DFT results

Crystal, Space group, Case, Functional, Remark, Energy of formation [eV per atom], experiment
VTaLi₂O₆, R3, -, r2SCAN, doubtful: it includes the strain energy of another functional's geometry, -2.7, -
zirconium disulfide, P6₃mc, -, PET-OMAD-S (machine-learned potential), doubtful: it includes the strain energy of another functional's geometry, -1.6, ZrS2 (P-3m1): formation enthalpy = -135.3 kcal/mol (298 K)
ordered Mg₀.₂₅Zn₀.₇₅Te, P6₃mc, -, PBE, -, -0.6, -
Na3As-type rubidium antimonide, -, -, r²SCAN+D4, doubtful: it includes the strain energy of another functional's geometry, -0.5, -
HfTi3Si2Ge2, Fmmm, -, PBE, -, -0.5, -
beta-InSe, P63/mmc, -, rVV10, doubtful: it includes the strain energy of another functional's geometry, -0.5, "InSe (phase not stated): formation enthalpy = -118 kJ/mol (powder, 298.15 K, uncertainty 13 kJ/mol, auxiliary data not documented, oxygen combustion calorimetry)"
MgSiTe₃, R3m, -, r2SCAN, doubtful: it includes the strain energy of another functional's geometry, -0.2, -
indium antimonide, Pmmn, -, optB86b-vdW, doubtful: it includes the strain energy of another functional's geometry, 0.0, InSb (F-43m): formation enthalpy = -30.5 kJ/mol (298.15 K)
CdAsTe3, C2/m, -, PBE+D3(BJ), -, 0.0, -
SnGeSb₄Te₄S₄, Cm, -, rev-vdW-DF2, -, -0.2, -
ordered Mg₀.₂Cd₀.₈Ag, P4/mmm, -, r2SCAN, -, -0.1, -
Sn₂SbGaTe₅, P3m1, -, r²SCAN+rVV10, doubtful: it includes the strain energy of another functional's geometry, -0.2, -
NbTaLiNaO₆, R3, -, PBE, -, -2.6, -
Al₂CuRu, P4/mmm, -, PET-OMAD-S (machine-learned potential), -, -0.5, -
InAlO3, P63/mmc, -, r2SCAN, -, -2.5, -
LiC₆, P6/mmm, -, PBEsol, -, 0.0, -
Pb2HfTiO6, P4/mmm, -, PBEsol, -, -2.5, -
Al₂In₂HgCdO₈, Pm, -, MACE-MPA-0 (machine-learned potential), -, -1.9, -
ordered In₀.₄Al₀.₆P, Imm2, -, PBEsol, -, -0.4, -
Al₂NP, R3m, -, r2SCAN, doubtful: it includes the strain energy of another functional's geometry, -0.8, -
Cs₂TeSe₂, Cmc2₁, -, revPBE, doubtful: it includes the strain energy of another functional's geometry, -0.8, -
LuHf2Zr, P-6m2, -, PBE, doubtful: it includes the strain energy of another functional's geometry, 0.0, -
RbSrCl3, P4/mbm, -, LDA, doubtful: it includes the strain energy of another functional's geometry, -2.4, -
Sr2ZrTiO6, P4mm, -, PBE, -, -3.2, -
Ta₂Y₃La₃O₁₄, Pm, -, TPSS, doubtful: it includes the strain energy of another functional's geometry, -3.5, -
W₂NbTaAs₈, Cm, -, LDA, doubtful: it includes the strain energy of another functional's geometry, -0.3, -
SnPbPCl, P2/m, -, PBE, -, -0.4, -
L11 CuNi, R-3m, -, PBEsol, -, 0.0, -
tetragonal zirconium oxysulfide, -, -, r2SCAN, -, -2.8, -
tantalum phosphide, P-6m2, -, PBEsol, -, -1.0, -
CoSBr, Pmmn, "freestanding sheet, 1-layer", rVV10, -, -0.5, -
ordered Cd₀.₅Zn₀.₅Br₂, C2/m, -, PBE+D3(BJ), -, -1.0, -